Simulation summary

Calculations on a V_O–Al complex (2 Al in place of 2 Hf adjacent to the vacancy) near the HfO2/In2O3 interface (both amorphous) (1.0 Å into the amorphous HfO2 from interface 1) with HISS (remark: one site in one model; a lower structure may be missing; a hybrid's energy for a metal is a doubtful reference; not checked against measurements) yield a passivation reaction energy (negative if exothermic) exchanging atoms with fcc Al and hcp Hf (Fermi level at mid-gap of amorphous In2O3) of 6.83 eV.